Calculated properties

CaRhAuGa2 [P4/nmm, #129]
functional: r2SCAN meta-GGA
mean Bader charge (Ca): 1.46 e
mean Bader charge (Rh): -1.15 e
mean Bader charge (Au): -0.89 e
mean Bader charge (Ga): 0.29 e

TlCu(SO4)(OH) [P21/m]
functional: r2SCAN+U+rVV10
mean Bader charge (Tl): 0.84 e
mean Bader charge (Cu): 1.31 e
mean Bader charge (H): 0.62 e
mean Bader charge (S): 4.03 e
mean Bader charge (O): -1.36 e

Sc2PS [R-3m]
functional: r2SCAN meta-GGA
mean Bader charge (Sc): 1.69 e
mean Bader charge (P): -1.87 e
mean Bader charge (S): -1.51 e

Ra(BF4)Cl [Pmn2_1, #31]
functional: r2SCAN meta-GGA
mean Bader charge (Ra): 1.75 e
mean Bader charge (B): 2.52 e
mean Bader charge (Cl): -0.81 e
mean Bader charge (F): -0.87 e

Cs2Ce2TeS3 [P3m1]
functional: r2SCAN+rVV10
mean Bader charge (Cs): 0.77 e
mean Bader charge (Ce): 1.84 e
mean Bader charge (Te): -1.19 e
mean Bader charge (S): -1.35 e

YScZn4 [Immm, #71]
functional: r2SCAN meta-GGA
mean Bader charge (Y): 1.61 e
mean Bader charge (Sc): 1.54 e
mean Bader charge (Zn): -0.79 e

Tm3Rh4Ge13 [Pm-3n, #223]
functional: r2SCAN meta-GGA
mean Bader charge (Tm): 1.67 e
mean Bader charge (Rh): -0.87 e
mean Bader charge (Ge): -0.12 e

Mn5B2P [I4/mcm, #140]
functional: r2SCAN meta-GGA
mean Bader charge (Mn): 0.57 e
mean Bader charge (B): -0.83 e
mean Bader charge (P): -1.20 e

B11 TiAu [P4/nmm]
functional: r2SCAN meta-GGA
mean Bader charge (Ti): 1.03 e
mean Bader charge (Au): -1.03 e

TiVCu4Zn2 [P4/mmm]
functional: r2SCAN meta-GGA
mean Bader charge (Ti): 1.37 e
mean Bader charge (V): 1.03 e
mean Bader charge (Cu): -0.58 e
mean Bader charge (Zn): -0.05 e

FeNi12Zn3 [P4/mmm, #123]
functional: r2SCAN meta-GGA
mean Bader charge (Fe): 0.53 e
mean Bader charge (Ni): -0.12 e
mean Bader charge (Zn): 0.31 e

HfZrFe2 [P4/mmm, #123]
functional: r2SCAN meta-GGA
mean Bader charge (Hf): 1.22 e
mean Bader charge (Zr): 1.27 e
mean Bader charge (Fe): -1.25 e

Ba2ScF8 [C2/m, #12]
functional: r2SCAN meta-GGA
mean Bader charge (Ba): 1.74 e
mean Bader charge (Sc): 2.26 e
mean Bader charge (F): -0.72 e

Sr2Ni4GeP3 [P-4m2, #115]
functional: r2SCAN meta-GGA
mean Bader charge (Sr): 1.35 e
mean Bader charge (Ni): -0.07 e
mean Bader charge (Ge): -0.02 e
mean Bader charge (P): -0.80 e

NpZr2F11 [Ibam, #72]
functional: r2SCAN+U
mean Bader charge (Np): 2.46 e
mean Bader charge (Zr): 2.92 e
mean Bader charge (F): -0.75 e

LaIrGaN [P4/nmm, #129]
functional: r2SCAN meta-GGA
mean Bader charge (La): 1.84 e
mean Bader charge (Ir): -0.86 e
mean Bader charge (Ga): 0.73 e
mean Bader charge (N): -1.71 e

scheelite-type NaBiW2O8 [I-4, #82]
functional: r2SCAN meta-GGA
mean Bader charge (Na): 0.90 e
mean Bader charge (Bi): 2.16 e
mean Bader charge (W): 2.99 e
mean Bader charge (O): -1.13 e

Rb2SiP4O13 [P-1, #2]
functional: r2SCAN meta-GGA
mean Bader charge (Rb): 0.91 e
mean Bader charge (Si): 3.38 e
mean Bader charge (P): 3.88 e
mean Bader charge (O): -1.59 e

MnNiRhZn [F-43m]
functional: r2SCAN meta-GGA
mean Bader charge (Mn): 0.75 e
mean Bader charge (Ni): -0.23 e
mean Bader charge (Rh): -0.82 e
mean Bader charge (Zn): 0.30 e

PdSeS [P212121]
functional: r2SCAN+rVV10
mean Bader charge (Pd): 0.29 e
mean Bader charge (Se): 0.04 e
mean Bader charge (S): -0.33 e

Zr4TiZn [Cmmm, #65]
functional: r2SCAN meta-GGA
mean Bader charge (Zr): 0.41 e
mean Bader charge (Ti): -0.03 e
mean Bader charge (Zn): -1.38 e

Ra2YbB6O12 [R-3]
functional: r2SCAN meta-GGA
mean Bader charge (Ra): 1.71 e
mean Bader charge (Yb): 1.73 e
mean Bader charge (B): 2.41 e
mean Bader charge (O): -1.63 e

Zr6AgAl [I4/mmm, #139]
functional: r2SCAN meta-GGA
mean Bader charge (Zr): 0.37 e
mean Bader charge (Ag): -1.28 e
mean Bader charge (Al): -0.91 e

Y2Ag2In3 [C2/m, #12]
functional: r2SCAN meta-GGA
mean Bader charge (Y): 1.61 e
mean Bader charge (Ag): -1.04 e
mean Bader charge (In): -0.38 e